Simulation summary

Crystal	Theory	Spin multiplicity 2S+1 of the electronic ground state
gaseous Zn(NMe2)	ωB97M-V//PBE0-D3(BJ)	2